Calculated properties

Q: What does r2SCAN+rVV10 give for the band of the bend of OH bonded to Si (mixed with the Si-O stretch of OH bonded to Si; motion of the slab's own bonds; the higher in wavenumber of 2 such; one mode per cell) at the reacting site before the step O-H* + O-Hf(NEtMe)3* → (O)2Hf(NEtMe)2* + HNEtMe (earlier: Hf(NEtMe)4 binds at O-H and loses NEtMe as HNEtMe) on SiO2 (amorphous, surface OH: 4.1 nm⁻²) (slab model with a cell area of 1.5 nm²) (remark: one small patch, and a learned potential made the glass)?
A: The weight of the assigned motion in the band is 54 %.

Q: What does r2SCAN+rVV10 give for the band of the twist of NH2 bonded to two Si (mixed with the Mo-N stretch of N bonded to Mo and Si; one mode per cell) at the reacting site before the step N-MoF5* + N2H4 → N-MoF4(NHNH2)* + HF (earlier: MoF6 binds at N-H and loses F as HF; one surface proton had also moved) on β-Si3N4(0001) with 6.0 NH2/nm² and 6.0 NH/nm² (slab model with a cell area of 1.5 nm²)?
A: The weight of the assigned motion in the band is 59 %.

Task: estimate the r2SCAN+rVV10 result for the band of the Al-O stretch of OH bonded to two Al (mixed with the bend of OH bonded to two Al; motion of the slab's own bonds; 5 modes per cell) at the reacting site before the step O-H* + O-HfCl3* → (O)2HfCl2* + HCl (earlier: HfCl4 binds at O-H and loses Cl as HCl) on hydroxylated α-Al2O3(0001), with 15.3 bridging OH per nm² (1.4 nm² cell) (remark: less sure, as it couples to atoms that were held).
Answer: weight of the assigned motion in the band 46 %

Q: What does r2SCAN+rVV10 give for the band of the Hf-O stretch of OH bonded to Hf (mixed with the motion of the slab's own bonds; torsion of OH bonded to Hf; one mode per cell) at the reacting site before the step O-H* + HfCl4 → O-HfCl3* + HCl on hydroxylated monoclinic HfO2(-111), with 2.3 terminal OH and 2.3 bridging OH per nm² (1.3 nm² cell) (remark: less sure, as it couples to atoms that were held)?
A: The weight of the assigned motion in the band is 43 %.

Q: What does r2SCAN+rVV10 give for the band of the skeletal bend at CH bonded to two C and Ru (mixed with the antisymmetric Ru-C stretch of CH bonded to two C and Ru; 2 modes per cell) at the reacting site after the step Si-H* + RuCp2 → Si-Ru(C5H5)* + CpH on H-terminated Si(100)-(2×1) (one H per dimer atom) (slab model with a cell area of 1.2 nm²) (remark: the product may have lower forms)?
A: The weight of the assigned motion in the band is 68 %.

Task: estimate the r2SCAN+rVV10 result for the band of the twist of CH2 bonded to C and N (mixed with the wag of CH2 bonded to C and N; the higher in wavenumber of 2 such; one mode per cell) at the reacting site after the step O-H* + Hf(NEtMe)4 → O-Hf(NEtMe)3* + HNEtMe on (2×1)-reconstructed Ge(100) surface with each dimer capped by one OH and one H and all OH on the same side of the row (slab model with a cell area of 1.3 nm²) (remark: the product may have lower forms).
Answer: weight of the assigned motion in the band 47 %